DFT results

When a surface Cu atom (bonded to 9 Cu, and to 2 C of the adsorbate; 0.1 Å above the adsorbate-free surface's top heavy atom) beside intact adsorbed hexafluoroacetylacetone (enol) on pristine Cu(111) (surface coverage 1.14 nm⁻²) is calculated with r²SCAN on r²SCAN+rVV10 geometries, the ground-state q_Bader(Cu) is 0.11 e and the QTAIM charge of Cu in the presence of the core hole, including the hole's charge is 0.60 e.

We ran r2SCAN meta-GGA on Cu_Mo at the (112) CTB in Mo (Im-3m) and found that its net atomic charge of Cu from Bader analysis, site nearest the fault plane is -0.38 e, its nearest-neighbor distance of Cu on the site nearest the fault plane is 2.725 Å, its net atomic charge of Cu from Bader analysis, far from the fault is -0.36 e, its nearest-neighbor distance of Cu far from the fault is 2.74 Å and its relaxation volume Ω_rel in the bulk-like region distant from the fault is -3.0 Å3.

When an interstitial Cu in organosilicate glass (SiCOH), CH3/Si = 1/3 (+1 charge state, average over supercells) is calculated with r2SCAN meta-GGA (remark: the glass is a bond-switching model), the Bader charge on the copper (Cu) atom at the migration transition state is 0.72 e, the net spin moment at the migration saddle point is 0 Bohr magnetons, the nearest-neighbor distance of Cu at the transition state of migration is 1.82 Å and the host strain energy at the saddle point of the hop is 0.60 eV.

We ran r2SCAN meta-GGA on Cu diffusion via vacancies in Nb4N3 (I4/mmm) (on the Nb sublattice, in a pair with one Nb vacancy) and found that its Bader charge of Cu in the lowest-energy configuration is -0.03 e, its m_Cu, lowest-energy state is 0.0 Bohr magnetons, its defect-induced volume change upon relaxation, lowest-energy state is -4.0 Å3, its closest Cu-N contact in the lowest-energy structure is 2.36 Å and its closest Cu-Nb contact in the lowest-energy structure is 2.67 Å.

When a single Cu impurity in carbon-doped silicon oxide (SiCOH) with 25% CH2 bridging (in the -1 charge state, mean over the most stable site of each cell) is calculated with r2SCAN meta-GGA (remark: the glass is a bond-switching model), the Cu Bader charge is 0.24 e and the total magnetization is 0 Bohr magnetons.

When interstitial Cu at the I1 stacking fault on (0001) in GaN (P63mc) (charge +1) is calculated with r2SCAN meta-GGA, the QTAIM charge of Cu at the energetically most favorable site in the fault is 0.45 e, the nearest-neighbour distance of Cu at the lowest-energy site in the fault is 2.006 Å, the net atomic charge of Cu from Bader analysis, far from the fault is 0.46 e and the nearest-neighbor distance of Cu far from the fault is 1.991 Å.

When Cu on Ta's site in Ta4N3 (I4/mmm) (an ordered alloy, the lowest of the inequivalent sites) is calculated with r2SCAN meta-GGA, the net Bader charge of copper is 0.16 e, the Cu magnetic moment is 0.0 Bohr magnetons, the relaxation volume ΔV_rel is -0.8 Å3, the d_min(Cu-N) is 2.31 Å and the d_min(Cu-Ta) is 2.65 Å.

We ran r2SCAN meta-GGA on an extra Cu atom in amorphous La2Si2O7 (charge -1, mean over cells' lowest sites) (remark: a learned potential made the glass) and found that its Cu Bader charge is -0.14 e and its total magnetization is 0 Bohr magnetons.